DFT results

Calculations on Ag3PS2Te2 (space group C2) with DFT (PBEsol) yield a minimum optical phonon frequency ω_min at the Γ point (imaginary modes negative) of 33.12 1/cm. Calculations on La2CuAsS5 (space group Ima2, orthorhombic) with DFT (PBEsol) yield a direction-averaged hole mass m_h (harmonic mean) of 0.814 m_0, a Hill-averaged shear modulus G_H of 37.01 GPa, a VRH-averaged elastic modulus E of 94.57 GPa, a Voigt-Reuss-Hill Poisson ratio ν_VRH of 0.278 and a speed of sound (longitudinal, polycrystalline) of 4.760 km s⁻¹. Calculations on InAl2P2Bi (space group I-4m2, tetragonal) with PET-OMat-S (machine-learned potential) yield a formation energy from the elements of -0.19 eV per atom. Calculations on ordered Sn0.5Ge0.5S0.5Te0.25Se0.25 (space group Pm, monoclinic) with rVV10 yield a bulk elastic modulus of 27 GPa. With vdW-DF3-opt1, we obtain for Zn4AsPN6 (space group Cm, monoclinic) an electron effective mass of 0.25 m_0. With DFT (PBEsol), we obtain for SrNiAuCd (space group R3m) (on the lattice of SrNiAuZn) a DOS within ~0.2 eV of E_F of 0.399 states/eV per atom and a ⟨v_F⟩ of 5.538 10⁵ m/s. With r2SCAN meta-GGA, we obtain for Al6P2As3Sb (space group P-4m2, tetragonal) (remark: doubtful) a direction-averaged hole mass m_h (harmonic mean) of 0.409 m_0. Calculations on mercury lead selenide (Hg3Pb2Se5) (space group R3m, rhombohedral) with r2SCAN meta-GGA yield a density of 7.072 g/cm^3, a mean nearest-neighbour (NN) spacing of 2.742 Å, a unit cell dimension a of 4.386 Å, a cell parameter along the c axis of 59.65 Å and an average distance from the Pb site to its 4 nearest neighbors of 2.970 Å.